First-principles data

InGaZnO4 with an amorphous structure, O atom (bonded to 2 Ga and 2 Zn; to 1 Ga and 2 Zn without the defect; 2.97 Å from the defect) at interstitial H (charge -1; as H on metal; nearest metals Zn at 1.7 Å, Zn at 1.8 Å, Ga at 3.0 Å, Ga at 3.0 Å and Zn at 3.2 Å) by r²SCAN (remark: not checked against measurements; a learned potential made the glass; usually not the lowest form at this charge; without the cell's charged background, about 0.2 eV higher per unit of positive charge; with the core hole its sign may differ) -> initial-state O 1s binding-energy shift (relative to its element's mean in the defect-free film) 0.34 eV, initial-state O 1s binding-energy shift (relative to the same atom without the defect) -0.03 eV